With DFT-HSE06, we obtain for an interfacial In dangling bond backed by two P and one O, with F added, in HfO2 on In-terminated InP(001) (InP side of interface 2 with HfO2 (lower InP(001) face, cation-terminated), distance 1.0 Å) (remark: one site in one model; the passivant also bonds to other atoms; its depth differs with its charge) a M_tot (spin) for charge state +1 of 1 μ_B, a nearest-neighbor distance of the F atom, to Hf, charge state +1 of 2.172 angstrom, an IAO charge of the F atom, charge state +1 of -0.55 e and a largest Hirshfeld atomic magnetic moment, on P, in charge state +1 of 0.27 μ_B.